compound; space group; system; method; remark; result; expt.
VFePtPd; I-4m2; -; r2SCAN; doubtful; "lattice constant a 3.810 Å; lattice constant c 7.754 Å"; -
Mg2CdZnS4; I-42m; -; HSE06; -; "lattice constant a 5.678 Å; lattice constant c 11.22 Å"; -
Al₂Cs₂P₂S; C2/m, No. 12; (110) face, 11.2 Å film; HSE06; -; computed band gap 2.69 eV; -
W5Mo7; C2/m; (100) surface, 20.0 Å film; r2SCAN+SOC; -; work function 4.67 eV; -
MgHg4Te5; R3m; -; SevenNet-l3i5 (machine-learned potential); -; lowest optical phonon at the zone centre (negative if imaginary) 16.86 cm⁻¹; -
Li2BaSiSTeSe2; Cm; -; r2SCAN; -; formation energy -1.35 eV per atom; -
Ir4Ni; R-3m; -; MACE-MPA-0 (machine-learned potential); -; volume 13.9 Å³ per atom; -
Hf2NiAsP; P63/mmc; Pt substituting for Ni, 1 in 6; HSE06; -; substitution energy 0.27 eV; -
TiSiO₄; I4₁md, No. 109; -; r2SCAN; -; elastic Debye temperature 907.5 K; -
H₃GaNF₃; Aem2, No. 39; -; PBEsol; -; formation energy -1.63 eV per atom; -
Ga₃AlIn₄Zr₈; I4/mmm, No. 139; -; r2SCAN-L; doubtful: it includes the strain energy of another functional's geometry; energy of mixing from Zr2InAl and Zr2InGa in the P4/mmm structure 1.871 meV/atom; -
V7Mo2; C2/m; (100) surface, 17.9 Å film; PBEsol; -; work function 3.93 eV; -
AgCl; P42/mnm; -; HSE06; -; computed smallest direct gap 2.528 eV; AgCl (Fm-3m): smallest direct gap = 5.15 eV (single crystal, direct transition at zone centre)
CoLi₆O₄; P4₂/nmc, No. 137; As_{O} defect, 1 in 16; PBEsol; -; "net spin moment of the cell 13 μB; largest spin moment on one atom 2.377 μB"; -
Sn₂Ge₃S₂Se₃; Cm, No. 8; Ga_{Ge} defect (site 1 of 3), 1 in 9; r2SCAN; doubtful: it relaxed to a cell whose proportions differ from the given one's by over 8%; substitution energy -0.36 eV; -
Li₃PTe₄; Pmn2₁, No. 31; -; BLYP; -; computed band gap 0.72 eV; -
Ba3Ga2Ge2; Immm; (010) surface, 5.0 Å film; PBEsol; -; work function 2.21 eV; -
Ga₂AlIn₂As₄Sb; Cm, No. 8; -; PBEsol; doubtful: the gap is so narrow that the bands may be crossed or inverted; computed band gap 0.13 eV; -
FeAcNaH₆; P3m1, No. 156; neutral V_{Ac} defect, 54-atom cell, from the pure elements; HSE06; doubtful: it includes the strain energy of another functional's geometry; formation energy 4.90 eV; -
Pd₂CeSi₂; -; thin (100)-oriented layer, about 8 Å thick; PBEsol; -; net magnetic moment 0.14 μB per atom; -
GaSI; Pmn21; neutral I vacancy, 36-atom cell, from the pure elements; LDA; doubtful: it includes the strain energy of another functional's geometry; formation energy 2.18 eV; -
Cu₄NiPt₄; -; thin (001)-oriented layer, about 7 Å thick (on the ordered crystal's own axes), with Au for the outermost Cu; PBEsol; -; "mean distance to the nearest neighbour 2.612 Å; height between the outermost atoms 5.981 Å; distance from a replaced site to the nearest atom of the rest of the film 2.667 Å"; -
Zn₂Pt₇Ca₃; C2/m, No. 12; neutral V_{Zn} defect, 36-atom cell; SG4; -; density of states within about 0.4 eV of the Fermi level 0.534 states/eV per atom; -
GaCoY; P-62m, No. 189; (10-10) face, 6.0 Å film; PBEsol; -; density of states within about 0.2 eV of the Fermi level 0.678 states/eV per atom; -